Calculations on a C atom (bonded to 3 H and B, and to Ti of the surface; one of 2 alike) of intact adsorbed BMe3 on bare TiN(100) (coverage 0.86 per nm²) with PBEsol ΔSCF on r2SCAN+rVV10 geometries (remark: not checked against measurements; the hole is probably overscreened in this small cell) yield a core-level C 1s binding-energy shift (relative to C bonded to 3 H and B in gaseous BMe3, after adding the adsorbate-free surface's work function) of -2.47 eV.
Calculations on a C atom (in C5HF6O2; bonded to O and 2 C; one of 2 alike) of reacted hexafluoroacetylacetone (enol) (split into C5HF6O2 (on Hf) and H (on O)) on amorphous HfO<sub>2</sub> surface at a coverage of 6.7 OH per nm² (adsorbate coverage of 0.84 per nm²) with r2SCAN ΔSCF on r2SCAN+rVV10 geometries (remark: not checked against measurements; one small patch, and a learned potential made the glass; other products may be lower; less sure, as electrons probably drifted into a level that the hole pulls down) yield a core-level C 1s binding-energy shift (relative to C bonded to O and 2 C in gaseous Hhfac, a mean over 2 such atoms) of -2.39 eV and a final-state (screening) part of the C 1s shift (relative to C bonded to O and 2 C in gaseous Hhfac, a mean over 2 such atoms) of -1.35 eV.
Calculations on a C atom (in C2H6N; bonded to 3 H and N; one of 2 alike) of reacted Ta(NMe2)5 (split into C8H24N4Ta (on W) and C2H6N (on W)) on bare W(110) (coverage 0.88 per nm²) with PBEsol ΔSCF on r2SCAN+rVV10 geometries (remark: not checked against measurements; other products may be lower) yield a core-level C 1s binding-energy shift (relative to C bonded to 3 H and N in gaseous Ta(NMe2)5, after adding the adsorbate-free surface's work function) of -0.14 eV.
With PBEsol ΔSCF on r2SCAN+rVV10 geometries, we obtain for a C atom (bonded to 2 H, N and C; C-N 1.46 Å, C-C 1.53 Å; one of 3 alike) of intact adsorbed Zr(NEtMe)4 on bare β-Si3N4(0001) (coverage 0.67 per nm²) (remark: not checked against measurements; the surface is metastable, as it has a lower form; partly dissociated, with a bond stretched by over 18%) a core-level C 1s binding-energy shift (relative to C bonded to 2 H, N and C in gaseous Zr(NEtMe)4) of 0.58 eV.
Calculations on a C atom (bonded to 3 H and C; C-C 1.54 Å; one of 2 alike) of intact adsorbed AlEt3 on monoclinic ZrO<sub>2</sub>(-111) hydroxylated to 4.5 bridged OH groups/nm² (adsorbate coverage of 0.75 per nm²) with PBEsol ΔSCF on r2SCAN+rVV10 geometries (remark: not checked against measurements; a bond of the surface opens) yield a core-level C 1s binding-energy shift (relative to C bonded to 3 H and C in gaseous AlEt3) of -1.25 eV.
With RPBE ΔSCF on r2SCAN+rVV10 geometries, we obtain for a C atom (bonded to H, C and 2 Co, and to Ir of the surface) of intact adsorbed dicobalt hexacarbonyl tert-butylacetylene on (2×2)-O_fcc/Ir(111) at θ_O = 0.25 (adsorbate coverage of 0.98 per nm²) (remark: not checked against measurements; at best metastable, as a reacted form is lower) a core-level C 1s binding-energy shift (relative to C bonded to H, C and 2 Co in gaseous CCTBA, after adding the adsorbate-free surface's work function) of -0.29 eV.
Calculations on a C atom (in C9H22O4V; bonded to 3 H and C; one of 6 alike) of the adsorbed product of the step O-H* + VO(OiPr)3 → O-V(OH)(OiPr)3* on α-cristobalite SiO2(101) with 4.9 single silanols per nm² (coverage 0.61 per nm²) with HSE06 ΔSCF on r2SCAN+rVV10 geometries (remark: not checked against measurements; the product may have lower forms) yield a core-level C 1s binding-energy shift (relative to C bonded to 3 H and C in gaseous VO(OiPr)3) of 0.04 eV.
Calculations on a C atom (in CH3; bonded to 3 H, and to 3 Co of the surface) of reacted AlHMe2 (split into CH3Al (on Co), H (on Co) and CH3 (on Co)) on pristine cobalt (0001) substrate (adsorbate coverage of 1.19 per nm²) with RPBE ΔSCF on r2SCAN+rVV10 geometries (remark: not checked against measurements; other products may be lower) yield a core-level C 1s binding-energy shift (relative to C bonded to 3 H and Al in gaseous AlHMe2, after adding the adsorbate-free surface's work function) of -0.97 eV.
Calculations on a C atom (in CH6AlN2; bonded to 3 H and Al) of the adsorbed product of the step N-AlMe2* + N2H4 → N-AlMe(NHNH2)* + CH4 (earlier: AlMe3 monomer binds at N-H and loses Me as CH4) on AlN(10-10) with one NH<sub>2</sub> on each surface Al atom and one H on each surface N atom (adsorbate coverage of 1.08 per nm²) with HSE06 ΔSCF on r2SCAN+rVV10 geometries (remark: not checked against measurements; the product may have lower forms) yield a core-level C 1s binding-energy shift (relative to C bonded to 3 H and Al in gaseous AlMe3) of -1.61 eV.
Calculations on a C atom (in CH3; bonded to 3 H, and to Si of the surface) of reacted GaMe3 (split into C2H6Ga (on Si) and CH3 (on Si)) on (2×2) adatom and rest-atom reconstruction of bare Si(111) (adsorbate coverage of 0.65 per nm²) with PBEsol ΔSCF on r2SCAN+rVV10 geometries (remark: not checked against measurements; the real surface's full reconstruction is left out; other products may be lower) yield a core-level C 1s binding-energy shift (relative to C bonded to 3 H and Ga in gaseous GaMe3) of -0.75 eV.
With PBEsol ΔSCF on r2SCAN+rVV10 geometries, we obtain for a C atom (in C2H5; bonded to 2 H and C, and to Rh of the surface; one of 2 alike) of the adsorbed product of the step ZnEt* → Zn* + Et* (earlier: ZnEt2 dissociates at its bond to Et) on pristine rhodium (111) substrate (adsorbate coverage of 1.01 per nm²) (remark: not checked against measurements; the product may have lower forms) a core-level C 1s binding-energy shift (relative to C bonded to 3 H and C in gaseous ZnEt2, after adding the adsorbate-free surface's work function) of -2.00 eV.
Calculations on a C atom (in C3H8N; bonded to 3 H and N) of reacted Zr(NEtMe)4 (split into C9H24N3Zr (on Mo and O) and C3H8N (on Mo)) on half-monolayer (2×1) phase of O in triply coordinated sites on Mo(110) (adsorbate coverage of 0.55 per nm²) with RPBE ΔSCF on r2SCAN+rVV10 geometries (remark: not checked against measurements; other products may be lower) yield a core-level C 1s binding-energy shift (relative to C bonded to 3 H and N in gaseous Zr(NEtMe)4, a mean over 4 such atoms, after adding the adsorbate-free surface's work function) of -0.82 eV.